{"formula": "vitreous Hf₂Si₂O₅N₂", "case": "reaction Hf-O + H2 → Hf-H + H-O of one molecule with one Hf-O bond, for one 2.21 Å Hf–O bond chosen for its low-energy transition state, attacked Hf coordinated by 6 O, leaving O by 3 Hf, Hf–O–Hf angles 99° and 137° to that bond", "xc": "r2SCAN+rVV10", "remark": "not checked against measurements; a learned potential made the glass; the search is unsure in glasses with a metal", "relative energy ΔE of the reactant complex (free gas + empty glass = 0) [eV]": -0.23}
{"formula": "gaseous Ni(C2H4)(CO)", "case": "name: carbonyl(ethylene)nickel", "xc": "binary-encounter-Bethe (BEB) theory on G0W0 levels//ωB97X-D3(BJ)", "remark": "not checked against measurements", "maximum total electron ionization cross section σ_max [Å²]": 13.7, "electron energy at the peak of the ionisation cross section [eV]": 91}